Simulation summary

PET-OMAD-S (machine-learned potential) gives ordered In0.5Ga0.5P0.5Sb0.5 (P2221) a compression modulus of 56 GPa.
SevenNet-l3i5 (machine-learned potential) predicts that YRuPO (P4/nmm) has a mean atomic volume of 16.1 Å^3/atom.
PET-OMat-S (machine-learned potential) gives ordered Ga0.5Al0.5Se (Pnma) a mean atomic volume of 25.5 Å^3/atom.
AM05 predicts that Fe3PbSb2 (P-6m2) has an electronic density of states near the Fermi level (within about 0.2 eV) of 0.888 states/eV per atom, a spin polarisation in the vicinity of the Fermi level of -45.18 % and a highest spin moment of any atom of 2.521 Bohr magnetons.
As measured, FePd3 (Pm-3m) has an ordered moment of 3.1 μB (ordered, for Fe). WC predicts that L12 FePd3 (Pm-3m) has an electronic density of states near the Fermi level (within about 0.2 eV) of 0.923 states/eV per atom, a ⟨vF⟩ of 2.944 10⁵ m/s, a spin polarisation in the vicinity of the Fermi level of -49.18 % and a highest spin moment of any atom of 3.325 Bohr magnetons.
DFT-r2SCAN predicts that SrPbN2 (I-42d) has a ρ of 7.266 g/cc, an avg. NN distance rNN of 2.290 Å, a lattice parameter a of 6.103 Å, a c of 7.923 Å and an average of the 4 shortest interatomic distances from the Pb site of 2.195 Å.
DFT (LDA) gives ordered KMg0.5Cd0.5As (P-4m2) (remark: doubtful: it includes the strain energy of another functional's geometry) a formation enthalpy of -0.58 eV atom⁻¹.
DFT-r2SCAN predicts that WCu3 (Pm-3m) (at the lattice parameters of WRu3) has an avg. NN distance rNN of 2.710 Å and an average of the 12 shortest interatomic distances from the Cu site of 2.710 Å.